{"compound": "gas-phase dissociative ionization e⁻ + Mo(NtBu)Br2 → Mo(NtBu)Br⁺ + Br + 2 e⁻", "method": "PBE0-D3(BJ)//ωB97X-D3(BJ)", "remark": "not checked against measurements", "0 K thermochemical threshold energy [eV]": 10.87}
{"compound": "electron-impact fragmentation of InCl2(NH3) gas into the cation InCl(NH3)⁺ and the atomic anion Cl⁻", "method": "PBE0-D3(BJ)//ωB97X-D3(BJ)", "remark": "not checked against measurements", "0 K thermochemical threshold energy [eV]": 6.88}
{"compound": "gas-phase ion-pair formation e⁻ + BEt → B⁻ + C2H5⁺ + e⁻", "method": "CCSD(T)//ωB97X-D3(BJ)", "remark": "not checked against measurements", "0 K thermochemical threshold energy [eV]": 11.53}
{"compound": "electron-impact fragmentation of AsOF2 gas into the cation AsOF⁺ and the atomic anion F⁻", "method": "PBE0-D3(BJ)//ωB97X-D3(BJ)", "remark": "not checked against measurements", "0 K thermochemical threshold energy [eV]": 10.51}